Calculations on ScInS₃ (space group P2₁/m, No. 11) (+0.75% uniaxial strain along [010]) with r2SCAN+D3(BJ) yield a lowest optical phonon at the zone centre (negative if imaginary) of 27.96 cm⁻¹. With r2SCAN+rVV10, we obtain for MgSnS₂ (space group P6₃mc, No. 186) a computed band gap of 1.3 eV. With LDA, we obtain for TiNi₂In (space group Fm-3m, No. 225) a volume of 13 Å³/atom. With MACE-MPA-0 (machine-learned potential), we obtain for WRu3 (space group I4/mmm) (remark: without LO-TO splitting) a top optical phonon of 152 cm-1. With LDA (VWN), we obtain for CoPdAg2In (space group P3m1) a density of states within about 0.2 eV of the Fermi level of 1.328 states/eV per atom, a spin polarisation near the Fermi level of -70.77 % and a largest spin moment on one atom of 1.767 μB. With HSE06, we obtain for Sc₃AlN (space group P6₃/mmc, No. 194) a lowest optical phonon at the zone centre (negative if imaginary) of 125.6 cm⁻¹. With PET-OMat-S (machine-learned potential), we obtain for WCo₂Ni (space group P4/mmm, No. 123) a shear modulus (Hill average) of 110.8 GPa, a Young's modulus (Hill average) of 289.2 GPa, an elastic constant C11 of 349.6 GPa, an elastic constant C12 of 191.5 GPa, an elastic constant C13 of 196.5 GPa and an elastic constant C33 of 363.6 GPa. With HSE06, we obtain for BaSr₂Tl₃S₃Cl₃ (space group Cm, No. 8) (+2% biaxial strain in the (001) plane, other dimensions held) a computed band gap of 3.3 eV. With HSE06, we obtain for Nb₄WMo (space group P-3m1, No. 164) (remark: without LO-TO splitting) a top optical phonon of 252 cm-1. With HSE06, we obtain for MgZrAg (space group P6₃/mmc, No. 194) a computed band gap of 0.0 eV. With DD-r2SCANH, we obtain for LiYSe2 (space group P3m1) a computed smallest direct gap of 4.262 eV. Calculations on K₄BeP₂ (space group R-3m, No. 166) with PET-OMat-S (machine-learned potential) yield an energy of formation of -0.4 eV/atom.